DFT results

formula, symmetry, system, functional, remark, result
Sm9Ga4, "I4/m, tetragonal", "(100) surface, Sm termination above SmGa", r2SCAN, -, vacuum work function 3.32 eV
La2Zr2O7, C2/m, interstitial Zr, r²SCAN with HSE06 band edges, further charges may be stable, ε(+4/+3) − E_v 3.16 eV; E_c − ε(+4/+3) 2.47 eV; ε(+3/+2) − E_v 3.84 eV; E_c − ε(+3/+2) 1.80 eV; ε(+2/+1) − E_v 4.28 eV; E_c − ε(+2/+1) 1.35 eV
cubic BN, -, pair made of a S-for-N substitution and a missing N atom, HSE06, S_N–v_N can rearrange into a lower defect; v_N can rearrange into a lower defect, "association energy for p-type limit, E_F = E_v (energy cost of separating the pair) -1.34 eV; association energy for E_F = E_v + E_g/2 (energy cost of separating the pair) -0.21 eV"
HfS1.872O0.128, P-3m1, random alloy, r²SCAN+rVV10, -, formation enthalpy -1.91 eV per atom